First-principles data

According to r²SCAN, the neutral point defect V_Pb (site 1 of 2) in monoclinic SrPb2Ti3O9 [No. 6] (30-atom cell, from the pure elements) has a formation enthalpy of 4.46 eV. At the HSE level, BaYNO [Pca21] shows a calculated minimum vertical band gap of 2.942 eV.